| Compound | Symmetry | Case | Theory | Result |
|---|---|---|---|---|
| Ti3Fe3SiAs2 | P-62m | - | DFT (PBE) | magnetic moment 0.00 μB per atom |
| Cl6CoPdTl2 | Fm-3m | - | r2SCAN+U | density 5.44 g/cm³; energy above competing phases 55 meV/atom |
| β-GaLiO2 | - | - | G0W0@r2SCAN | computed excess of the least direct gap over the band gap by G0W0, before the exciton 0.00 eV |
| Ba2RaSb2 | Pnma | - | r2SCAN+rVV10 | density 5.54 g/cm³; energy above competing phases 0 meV/atom; cohesive energy 3.59 eV/atom |
| BeF4Li2 | Fd-3m | - | hybrid DFT (HSE06) | magnetic moment 0.00 μB per atom |
| InTe4TlZr2 | P-3m1 | - | DFT (r2SCAN) | density 6.84 g/cm³; energy above competing phases 35 meV/atom; cohesive energy 3.90 eV/atom; states at Fermi level 0.43 per eV per atom |
| F6MgW | R-3 | - | r2SCAN+U | volume 13.4 Å³ per atom |
| Ni3S4U | Pm-3n | - | DFT (r2SCAN) | volume 16.1 Å³ per atom |
| LiSnY | P63/mmc | - | DFT (r2SCAN) | volume 23.3 Å³ per atom |
| AuBi2CuK4 | C2/m | - | r2SCAN+rVV10 | bulk modulus 19 GPa |
| BeAl2SeS3 | Ima2 | - | DFT (PBE) | volume 17.4 Å³ per atom |
| LaThVN4 | P21 | - | r2SCAN+rVV10 | formation energy -1.59 eV per atom |
| MnN3Sr3 | P63/m | double counting: following, kelvin: 600 | PBEsol+DMFT at 600 K | magnetic ions' share of the states at the poorer edge of the gap by DMFT, taken as 0 if there is no gap or a wide band sets it 0.0 % |
| Au3CuI4 | C2/m | - | r2SCAN+D4 | volume 32.0 Å³ per atom |
| NaHgCl3 | I4mm | - | r2SCAN+rVV10 | computed least direct gap 2.71 eV |
| C6Fr2LiN6Os | Fm-3m | - | r2SCAN+rVV10 | volume 19.0 Å³ per atom |
| KNi2S3 | R-3m | - | DFT (r2SCAN) | volume 20.2 Å³ per atom |
| Ag2F6Li | Pc | - | DFT (r2SCAN) | formation energy -1.66 eV per atom |
| F5PbTl3Xe | P4/nmm | - | r2SCAN+rVV10 | volume 24.1 Å³ per atom |
| CoKO2 | C2/c | - | r2SCAN+U | magnetic moment 0.00 μB per atom |
| SrPd2Au3 | P6/mmm | - | the RPA on formation and cohesion (on PBEsol's orbitals) | cohesive energy by the RPA 3.52 eV per atom; formation energy by the RPA -0.49 eV per atom |
| FeMn2O6W | P1 | - | r2SCAN+U | density 6.49 g/cm³ |
| Al2O5Sn | C2/c | - | DFT (r2SCAN) | formation energy -2.71 eV per atom |
| Cu2F10Zr | P-6m2 | - | DFT (r2SCAN) | density 3.88 g/cm³; cohesive energy 4.19 eV/atom |